First-principles data

monoclinic Tl2Pb2O3 (C2/c) by r2SCAN shifted to the HSE06 gap -> calculated absorption threshold measured from the band-gap energy 0.49 eV, direct absorption edge (α = 10 μm⁻¹) 2.71 eV, direct contribution to the absorption coefficient at 589 nm 0.00 per μm, theoretical maximum power conversion efficiency of a 0.5 μm thick solar cell from direct absorption 12.5 %
monoclinic MnPd6Zn3 (P2_1/m) by r²SCAN -> (ρλ)_max (worst transport axis) 27.8 ×10⁻¹⁶ Ω m²
hexagonal Co3Al9Si (P6_3/mmc) by r²SCAN -> (ρλ)_max (worst transport axis) 27.0 ×10⁻¹⁶ Ω m²
monoclinic Gd4NCl5 (C2/m) by r²SCAN -> average Bader volume per Gd atom 18.2 Å^3, average Bader volume per N atom 15.3 Å^3, average Bader volume per Cl atom 29.0 Å^3
C8H10N4O5 (P-1) by r2SCAN+rVV10 -> K/μ 2.86, longitudinal speed of sound 4.22 km/s, transverse sound velocity 2.06 km/s, mean sound speed 2.31 km/s, θ_Debye 331 K, minimum lattice thermal conductivity 1.1 W/m·K
rhombohedral NdMg2Ni9 (R-3m) by r²SCAN -> net magnetic moment excluding 4f moments 3.24 μB per formula unit, magnetisation excluding the 4f contribution 0.24 T, P(EF) in % without 4f magnetic moments -51
monoclinic Ba2BiV3O11 (P2_1/c) by r²SCAN -> E_hull 14 meV atom⁻¹, crystal binding energy relative to isolated atoms 5.76 eV per atom, ρ_calc 5.07 g/cm³, DFT+SOC formation energy -2.688 eV per atom
monoclinic BaPt2Zn3 (C2/m) by r²SCAN -> average Bader volume per Ba atom 26.9 Å^3, average Bader volume per Pt atom 26.4 Å^3, average Bader volume per Zn atom 14.4 Å^3